Computed values

Calculations on TmMg₃Au₂ (#189) with r2SCAN meta-GGA yield a mean atomic volume of 20.6 Å^3/atom.
Calculations on Ca₂In₃Sn₃ (#47) with r2SCAN meta-GGA yield a heat of formation of -0.40 eV/atom.
Calculations on CoNiSi (Pnma) with r2SCAN, from the optical spectrum yield an ωp,intra of 2.00 eV.
Calculations on SrTa₂Sb₂O₉ (#139) with HSE06 hybrid DFT yield a mean atomic volume of 12.9 Å^3/atom.
With G0W0 with the Bethe-Salpeter equation (from r2SCAN), we obtain for Li3BN2 (P42/mnm) (remark: estimated for the indirect exciton, with the direct one at 5.48 eV) a theoretical optical band gap (G0W0-BSE) of 4.95 eV.
Calculations on HfReSi (#189) with r2SCAN, from the Fermi surface yield a mean intraband plasma frequency of 2.36 eV.
Calculations on ScTi₉N₉ (#2) with r2SCAN+DMFT at 600 K with no U on the anions yield a DMFT optical conductivity integrated up to 0.5 eV, normalized to the band-structure value of 100 %, a T_vis of a 10 nm film from DMFT of 43.5 %, a DMFT solar absorptance of a flat metal surface of 35 %, an α_DMFT(λ = 633 nm) of 65.8 per μm, a reflectivity at 633 nm (DMFT) of 65 % and a paramagnetic gap from the DMFT optics calculation of 0.0 eV.
Calculations on ilmenite-type TiSnO3 (R-3) with r2SCAN+U+rVV10 yield a G of 30 GPa and an elastic modulus of 73 GPa.
With r2SCAN+U, we obtain for CaMnGe₂O₆ (#15) a mean atomic volume of 12.4 Å^3/atom.
Calculations on Sc₂O (#141) with r2SCAN+rVV10 yield a mean atomic volume of 15.4 Å^3/atom.
With r2SCAN meta-GGA, we obtain for ZrTaSb (#62) a total magnetic moment per atom of 0.00 Bohr magnetons per atom.
With r2SCAN+U with independent particles and r2SCAN+U's gap, at long wavelengths, we obtain for Gd₂Mo₃O₁₂ (gadolinium molybdate) (#15) a Δn(ω→0) in the IPA of 0.103 and an index of refraction n(λ → ∞) at the independent-particle level of 2.22. Experimentally, Gd2Mo3O12 (phase not stated) has a refractive index of 1.8145 (single crystal, at 1064 nm, middle principal value).
Calculations on CoPdP (P4/nmm) with r2SCAN meta-GGA yield a total magnetic moment per atom of 0.00 Bohr magnetons per atom.
Calculations on Nb₂Mn₃Si (#194) with r2SCAN meta-GGA (remark: the magnetic order is undecided) yield a total magnetic moment per atom of 0.00 Bohr magnetons per atom.
Calculations on rock-salt lanthanum monoselenide with r2SCAN+rVV10 yield a ρ of 6.43 g/cm³, a signed distance to the hull of all other phases (positive above) of -126 meV atom⁻¹, a cohesive energy of the solid of 5.72 eV/atom and a DOS(EF) of 0.62 per eV per atom. Experiment gives LaSe (Fm-3m) a cohesive energy of 1062 kJ/mol (extrapolated to 0 K from high temperature, Knudsen effusion mass spectrometry).
Calculations on joséite-B (Bi₄Te₂S) with DFT-LDA yield a heat of formation of -0.20 eV/atom.
Calculations on RbF·H2O (Pnma) with the Bethe-Salpeter equation (on r2SCAN's bands, from G0W0's gap) yield a theoretical excitation energy of the lowest bright exciton (using the G0W0 quasiparticle gap) of 8.27 eV.
With r2SCAN+rVV10, we obtain for the (011̄8) surface plane of γ-indium monoselenide (#160) (remark: may be polar) a specific surface energy of 0.54 J m⁻².
Calculations on Rb2Pd3S4 (Fmmm) with r2SCAN+rVV10 yield a ρ of 4.73 g/cm³, a signed distance to the hull of all other phases (positive above) of -47 meV atom⁻¹ and a cohesive energy of the solid of 3.87 eV/atom.
Calculations on the (101̄3) surface plane of YScB₄ (#191) with r2SCAN meta-GGA yield a specific surface energy of 2.39 J m⁻².
Calculations on Ba2Zn6Ge3 (P-62m) with isotropic Eliashberg theory in r2SCAN yield a Tc (iso. Eliashberg, r2SCAN, incl. any SOC correction) of 2.0 K.
Calculations on Lu₂Te₃ (lutetium(III) telluride) (#70) with G0W0 with spin-orbit coupling yield a theoretical E_gap of 1.39 eV.
With r2SCANh, we obtain for chalcopyrite lithium aluminum telluride an ion-clamped dielectric constant of 5.40, a lowest optical phonon frequency ω_opt(Γ) of 55 cm^-1 and a maximum zone-center phonon frequency with LO-TO splitting of 356 cm^-1.
With r2SCAN+U, we obtain for VWO₄ (#60) a mean atomic volume of 10.6 Å^3/atom.
Calculations on the (103) surface plane of Ta₂Si (ditantalum silicide) (#140) with r2SCAN meta-GGA yield an E_vac − EF of 4.13 eV.
With r2SCAN meta-GGA, we obtain for DyOF (dysprosium oxyfluoride) (#166) a mean atomic volume of 13.0 Å^3/atom.
With r2SCAN0, we obtain for rock-salt CaO (Fm-3m) an ion-clamped dielectric constant of 3.21, a lowest optical phonon frequency ω_opt(Γ) of 296 cm^-1 and a maximum zone-center phonon frequency with LO-TO splitting of 587 cm^-1. When it is measured, the electronic permittivity is 3.28 (square of refractive index, labelled sodium D line).
With r2SCAN meta-GGA, we obtain for TlLuS₂ (#166) an ε∞ (r2SCAN) of 6.84.
Calculations on LaCuSe2 (P21/c) with r2SCAN meta-GGA yield a ρ of 6.40 g/cm³, a signed distance to the hull of all other phases (positive above) of -17 meV atom⁻¹ and a cohesive energy of the solid of 4.76 eV/atom. When it is measured, the density is 6.65 g/cm³ (monoclinic, X-ray).
With r2SCAN+rVV10, we obtain for Cu₂Te₃ (#12) a ρ of 7.39 g/cm³, a signed distance to the hull of all other phases (positive above) of 54 meV atom⁻¹, a cohesive energy of the solid of 3.16 eV/atom and a DOS(EF) of 0.38 per eV per atom.
Calculations on Cu₃Se₂S (#63) with HSE06 hybrid DFT yield a theoretical E_gap of 0.00 eV.
With r2SCAN+U, we obtain for Li₄Ni₃Sn(PO₄)₄ (#6) a lowest optical phonon frequency ω_opt(Γ) of 79 cm^-1.